DFT results

We ran r²SCAN on Sn at the Cu/TaN coincidence phase boundary, (111) plane of Cu against the N-terminated (0001) plane of WC-type TaN (minimum-energy site, areal solute density 1/0.66 nm⁻², commensurate 4:3 surface cells, θ = 30°, ε(TaN) = -0.6%, -0.6%) (remark: an idealized interface, with no sites tried inside the TaN) and found that its distance between the tin solute and its closest copper neighbor is 2.59 Å, its Bader charge of solute Sn is 0.36 e and its Voronoi atomic volume of segregated Sn is 12.7 Å³. When Sn at the coincidence boundary between Cu (111) and hexagonal wurtzite AlN (000-1) terminated by N (minimum-energy site, areal solute density 1/0.72 nm⁻², commensurate 13:9 surface cells, θ = 13.9°, ε(AlN) = -2.2%, -2.2%) is calculated with r²SCAN (remark: an idealized interface, with no sites tried inside the AlN), the distance between the tin solute and its closest copper neighbor is 2.64 Å, the Bader charge of solute Sn is 0.43 e and the Voronoi atomic volume of segregated Sn is 16.2 Å³.